| Formula | Space group | Theory | Result |
|---|---|---|---|
| monoclinic C5H4AgF3N2O3S | C2/c | r²SCAN+rVV10 | B/G ratio 2.26; speed of sound (longitudinal) 3.03 km/s; shear-wave speed cs 1.60 km/s; average acoustic velocity 1.79 km/s; Debye temperature TD 236 K; minimum lattice contribution to the thermal conductivity 0.68 W/m·K |
| tetragonal Tl2OsBr6 | I4/mmm | hybrid DFT (HSE06) | calculated Eg^dir 1.48 eV |